First-principles data

Within ωB97M-V/C-PCM//B3LYP-D4, Zr-O bond breaking by HF(aq) plus H$_{3}$O⁺(aq) in ZrO$_{2}$ modeled as a Zr(OH)$_{2}$F-OZr(OH)$_{3}$ cluster (pathway with the new ligand coordinating to the metal first, 3 additional explicit waters, preformed etchant complex at 1 mol/L) (remark: this method missed its lab check; the change with temperature is unreliable; the metal has fewer neighbors than in many solids, so may react far more easily than its film; the metal may hold too few waters; ωB97M-V's barriers on metals are below measured ones; forms with a further bridge, which can be much lower, were left out) is found to have a base-10 logarithm of the per-bond Eyring rate in s⁻¹ at 80 °C and a pre-associated etchant concentration of 1 mol L⁻¹ of 5.8.

Si–Ge bond oxidation by aqueous H$_{2}$O$_{2}$/HCl in the SiH(OH)$_{2}$-GeH$_{3}$ cluster model of SiGe (3 more explicit waters, c(etchant) = 1 mol/L, etchant preassembled, oxidation in multiple steps) was studied in ωB97M-V/C-PCM//B3LYP-D4 (remark: this method missed its lab check; the change with temperature is unreliable; ωB97M-V's barriers for Ge and SiGe are far above those from measured etch rates), where its base-10 logarithm of the per-bond Eyring rate in s⁻¹ at 80 °C and a pre-associated etchant concentration of 1 mol L⁻¹ equals -0.2.

the aqueous cleavage of the Si-N bond of Si(CH3)2(NH2)-NHSiH3 (a cluster model of SiCN) by HF2⁻ with NH4⁺ (3 further explicit waters, etchant at 1 mol/L, its parts already together, associative path) was studied in LC-ωPBE-D3(BJ)/SMD//B3LYP-D4 (remark: this method missed its lab check; the change with temperature is unreliable; probably overstates the barrier, as another protonated group would leave first; ωB97M-V's Si-N barriers are far below those from measured etch rates), where its base-10 logarithm of the per-bond Eyring rate in s⁻¹ at 80 °C and a pre-associated etchant concentration of 1 mol L⁻¹ equals 7.5.

Within PBE0-D3(BJ)/SMD//B3LYP-D4, the Si-C bond-breaking step in wet etching of low-k OSG (modeled by the Si(OH)$_{3}$-CH$_{3}$ cluster) by aqueous F⁻ (2 additional explicit water molecules, 1 M etchant, associative mechanism) (remark: this method missed its lab check; the change with temperature is unreliable) is found to have a log10 of the Eyring rate constant per bond (s⁻¹) at 80 °C and 1 M etchant of -9.8.

the aqueous cleavage of the In-N bond of InCl2(H2O)-NHIn(OH)2(H2O) (a cluster model of InN) by OH⁻ (3 further explicit waters, etchant at 1 mol/L, hydrolysis) was studied in r2SCAN-D4/SMD//B3LYP-D4 (remark: this method missed its lab check; the change with temperature is unreliable; the metal has fewer neighbors than in many solids, so may react far more easily than its film; the metal may hold too few waters; ωB97M-V's barriers on metals are below measured ones; forms with a further bridge, which can be much lower, were left out), where its log10 of the Eyring rate constant per bond (s⁻¹) at 80 °C and 1 M etchant equals 4.5.

Within r2SCAN-D4/SMD//B3LYP-D4, the aqueous cleavage of the Zr-O bond of Zr(OH)3-OZr(OH)3 (a cluster model of ZrO2) by F⁻ (6 further explicit waters, etchant at 1 mol/L, a path on which the metal first binds the new group) (remark: this method missed its lab check; the change with temperature is unreliable; the metal has fewer neighbors than in many solids, so may react far more easily than its film; the metal may hold too few waters; ωB97M-V's barriers on metals are below measured ones; forms with a further bridge, which can be much lower, were left out) is found to have a log10 of the Eyring rate constant per bond (s⁻¹) at 80 °C and 1 M etchant of 5.6.

Ge-H bond oxidation of GeH$_{3}$-H by H$_{2}$O$_{2}$/NH$_{3}$ in water (3 additional explicit water molecules, 1 M preassociated etchant, single-step oxidation) was studied in PBE0-D3(BJ)/SMD//B3LYP-D4 (remark: this method missed its lab check; the change with temperature is unreliable; B3LYP-D4 and ωB97M-V disagree, so the saddle may be misplaced; ωB97M-V's barriers for Ge and SiGe are far above those from measured etch rates), where its base-10 logarithm of the per-bond Eyring rate in s⁻¹ at 80 °C and a pre-associated etchant concentration of 1 mol L⁻¹ equals -8.2.

the OH⁻-induced splitting of the Si–N bond of the water-solvated silicon nitride cluster SiF$_{3}$-N(SiH$_{3}$)$_{2}$ (6 additional explicit water molecules, 1 M etchant, associative mechanism) was studied in LC-ωPBE-D3(BJ)/SMD//B3LYP-D4 (remark: this method missed its lab check; the change with temperature is unreliable; ωB97M-V's Si-N barriers are far below those from measured etch rates), where its log10 of the Eyring rate constant per bond (s⁻¹) at 80 °C and 1 M etchant equals 2.3.